First-principles data

BLYP predicts that a (0 1 0) slab of MoWTa$_{2}$N$_{4}$ in #8 (film 7.6 angstroms in thickness) has a workfunction of 3.38 eV.

DFT-PBEsol predicts that a $\mathrm{Vac_{Al}}^{0}$ center in AlInZnO$_{4}$ in #160 (49-atom host supercell, chemical potentials taken from the elemental phases) (remark: doubtful: it includes the strain energy of another functional's geometry) has an energy of formation of 11.00 eV.

PBE+D3(BJ) gives a sheet of WSTe in P-3m1 (2 layers) an electron band mass of 0.58 m_0.

DFT-PBE predicts that PdNiSi in P31m has a near-Fermi-level density of states (DOS, window half-width ≈ 0.4 eV) of 0.233 states/eV per atom.

revPBE gives a neutral In vacancy (site 1 of 3) in In3GaAs2Sb2 in Pm (32-atom cell) a near-Fermi-level density of states (DOS, window half-width ≈ 0.4 eV) of 0.216 states/eV per atom.

vdW-DF-C09 predicts that a 2D sheet of indium monosulfide (InS) in #194 (2L) has a valence band maximum below the vacuum level of 6.08 eV.

rev-vdW-DF2 predicts that Bi$_{2}$MnP$_{2}$I$_{2}$ in #166 has a cell length a of 4.048 angstrom, a c lattice constant of 40.94 angstrom, a crystallographic density D$_{x}$ of 6.762 g cm⁻³, a mean nearest-neighbor separation of 2.887 angstrom and a mean spacing of neighbouring layers of 13.65 angstrom.

DFT-r2SCAN predicts that K$_{4}$I$_{3}$Cl in #229 has a direction-averaged optical dielectric constant of 2.913, a long-wavelength refractive index n$_{∞}$ averaged over polarisation directions of 1.707 and a birefringence n$_{∥}$ − n$_{⊥}$ relative to the optic axis of 0.000.

DFT-PBEsol gives Ga$_{2}$In$_{5}$N$_{7}$ in #160 an E$_{form}$ of -0.14 eV atom⁻¹.

DFT-r2SCAN gives a (11-20) slab of AlGa$_{2}$Sb$_{3}$ in #156 (film 8.8 angstroms in thickness) a conduction band minimum below the vacuum level of 3.95 eV.

PBE+D3(BJ) predicts that a 2D sheet of Ga$_{2}$SeS in #160 (2L) (remark: doubtful) has a conduction band minimum below the vacuum level of 3.76 eV.

DFT-PBEsol predicts that TiO2 in P6222 has a cell length a of 5.708 angstrom, a c lattice constant of 6.271 angstrom, a crystallographic density D$_{x}$ of 2.249 g cm⁻³, a mean nearest-neighbor separation of 1.807 angstrom and a minimum atomic pair distance r$_{min}$ of 1.807 angstrom. When TiO2 (α) is measured, the density is 4.14 g/cm³.

PBE+D3(BJ) predicts that a $\mathrm{Sb_{Se}}$ center in trigonal selenium in #154 (1/27 substitution) has a calculated energy gap between occupied and unoccupied states of 0.000 eV.

PET-MAD-S 1.6 (machine-learned potential) gives Ga$_{5}$PAs$_{2}$Sb$_{2}$ in #44 a bulk modulus B of 59 GPa.

PBE+rVV10L predicts that the (10-10) surface of TaMoN2 in P-3m1 (10.0 Å film) has a workfunction of 4.31 eV.

DFT-PBEsol gives Fe substituting for Ni (site 2 of 4) in Co5PdNi4 in P3m1 (8.33% Fe) a near-Fermi-level density of states (DOS, window half-width ≈ 0.4 eV) of 1.085 states/eV per atom, a spin polarization near the Fermi level of -62.44 %, a net spin magnetic moment per cell of 35.18 μB and a maximum local spin moment of 2.534 μB.

MACE-MPA-0 (machine-learned potential) predicts that a $\mathrm{As_{Si}}$ center (site 6 of 8) in TiZrHf$_{2}$Si$_{8}$ in #6 (1/16 substitution) has a substitutional energy of 0.14 eV.

vdW-DF2 predicts that a $\mathrm{O_{F}}$ center in chromium(III) fluoride (CrF$_{3}$) in #167 (1/24 substitution) (remark: doubtful: it includes the strain energy of another functional's geometry) has a substitutional energy of 1.74 eV.

MACE-MPA-0+D3(BJ) (machine-learned potential) predicts that SnTiCa$_{2}$O$_{6}$ in #123 has a bulk modulus B of 178 GPa.

optB86b-vdW predicts that a (0 0 1) slab of NiRuGeSi in #11 (film 19.4 angstroms in thickness) has a workfunction of 4.66 eV.

DFT-PBE predicts that a (010) film of FeSb2 (about 13 Å thick) (remark: doubtful) has a near-Fermi-level density of states (DOS, window half-width ≈ 0.2 eV) of 0.625 states/eV per atom.

DFT (LDA) gives a 2D sheet of SnGeSe$_{2}$ in #11 (1-layer slab) a conduction band minimum below the vacuum level of 4.25 eV.

PBE0@PBE gives a 2D sheet of MoWS$_{3}$Te in #6 (2L) (remark: doubtful) a conduction band minimum below the vacuum level of 4.60 eV.

DFT-PBE gives Zn$_{4}$AuY in #191 an E$_{form}$ of -0.35 eV atom⁻¹.